* MgSnO2 in I4mm, +1% biaxial strain in the (100) plane, other dimensions held: HSE06+D3 calculated E_gap 2.86 eV
* P2O2Te in #139: r2SCAN meta-GGA crystallographic density Dx 5.137 g/cc, average nearest-neighbor distance 2.248 Å, a 3.508 Å, c-axis lattice parameter 11.64 Å, ⟨dNN⟩ (P site, 4-fold coordination) 2.032 Å
* Y3Au2In in #123, +2% biaxial strain in the (100) plane, other dimensions held: WC calculated E_gap 0.00 eV
* TaPt6Sn in #123: HSE06 hybrid DFT enthalpy of formation -0.69 eV per atom